With r2SCAN, with HSE06's ε∞, we obtain for Na6Cu3Ti2SnO12 (space group C2/m) a static dielectric constant κ of 19.5.

In the lab, BaTi2O5 (C2) shows a static permittivity of 42 (ceramic, at 10 GHz). Calculations on BaTi2O5 (space group C2) with r2SCAN yield a static dielectric constant κ of 34.0.

With r2SCANh, we obtain for Cd1 Ga1 Ge1 In1 N4 (space group Pc, No. 7) a static dielectric constant κ of 10.8.

As measured, MgTi2O5 (pseudobrookite type, Cmcm) has a static permittivity of 16 (ceramic, 293 K, at 1 MHz). With r2SCAN, we obtain for MgTi2O5 (space group Cc) a static dielectric constant κ of 30.8.

In experiments on SrSiO3 (C2/c), the static permittivity is 7 (approximate value). With r2SCAN0, we obtain for strontium metasilicate (space group Pm-3m, No. 221) a static dielectric constant κ of 18.4.

Calculations on B1 Cu1 F5 (space group C2/c, No. 15) with r2SCAN+U+rVV10, with HSE06's ε∞ yield a static dielectric constant κ of 4.1.

With r2SCAN, with PBEsol+U's ε∞, we obtain for KUS3 (space group Pnma) a static dielectric constant κ of 23.7.

When BN (phase not stated) is measured, the static permittivity is 4.1 (298 K). With r2SCAN, we obtain for boron nitride (space group P-6m2, No. 187) a static dielectric constant κ of 5.0.

When BiAlO3 (R3c) is measured, the static permittivity is 94.2 (rhombohedral, ceramic, 298 K). With r2SCAN, we obtain for rhombohedral BiAlO₃ a static dielectric constant κ of 52.0.

With r2SCAN, we obtain for BaLa7Y7HfO24 (space group P1) a static dielectric constant κ of 34.5.

With HSE06, we obtain for Hf3 K2 O8 (space group Cmcm, No. 63) a static dielectric constant κ of 9.6.

With HSE06, we obtain for N1 Nb1 O3 Zr1 (space group P2₁/c, No. 14) a static dielectric constant κ of 30.3.

Calculations on Cs3Hf3Ge3SbO16 (space group R3m) with r2SCANh yield a static dielectric constant κ of 7.3.

Calculations on Rb4LiSn8TeBr3Cl16 (space group P1) with HSEsol yield a static dielectric constant κ of 26.6.

Calculations on O6 Ru1 Ti1 Y1 (space group P1, No. 1) with r2SCAN, with HSE06's ε∞ yield a static dielectric constant κ of 20.2.

With r2SCANh, we obtain for N1 O3 Ta1 Ti1 (space group P2₁2₁2₁, No. 19) a static dielectric constant κ of 30.3.

Calculations on Rb4Hf4Ge3O16 (space group P1) with r2SCANh yield a static dielectric constant κ of 8.6.

Calculations on CaZrSiF2 (space group P3m1) with r2SCAN yield a static dielectric constant κ of 31.2.

With r2SCAN+rVV10, we obtain for In1 S6 Sb3 (space group P2₁/m, No. 11) a static dielectric constant κ of 33.5.

With r2SCAN+rVV10, we obtain for Hg3 Mo1 O4 (space group C2/c, No. 15) a static dielectric constant κ of 18.6.

Calculations on lutetium tungstate (space group Pm, No. 6) with r2SCAN yield a static dielectric constant κ of 5.1.

With r2SCANh, we obtain for Ga1 N4 P1 Zn2 (space group I-4, No. 82) a static dielectric constant κ of 9.6.

With HSE06, we obtain for ordered LaIn₀.₂₅Al₀.₇₅N₂ (space group P3₁21, No. 152) a static dielectric constant κ of 20.8.

With r2SCAN0, we obtain for B2 Lu1 O6 Y1 (space group C2/m, No. 12) a static dielectric constant κ of 10.9.

With r2SCAN+rVV10, we obtain for LiCd2AlTe4 (space group Pmn21) a static dielectric constant κ of 9.0.

Experiment gives LaScO3 (Pnma) a static permittivity of 30 (298 K). With r2SCAN, we obtain for lanthanum scandate (space group R3c, No. 161) a static dielectric constant κ of 53.5.

With PBEsol+U, we obtain for FeSi2O5 (space group Cccm) a static dielectric constant κ of 5.4.

With r2SCANh, we obtain for olivine-type lithium lutetium silicate a static dielectric constant κ of 11.9.

Calculations on ordered Na₀.₂₅Li₁.₇₅ZnSeS (space group P3m1, No. 156) with r2SCAN yield a static dielectric constant κ of 11.5.

In experiments on WO3 (P21/c), the static permittivity is 300. With r2SCANh, we obtain for triclinic tungsten trioxide (space group P-1, No. 2) a static dielectric constant κ of 44.6.

Calculations on Li2O2 (space group P-6m2) with r2SCAN yield a static dielectric constant κ of 9.4.

With r2SCANh, we obtain for Ag1 Al1 As4 Si2 (space group I-4, No. 82) a static dielectric constant κ of 12.6.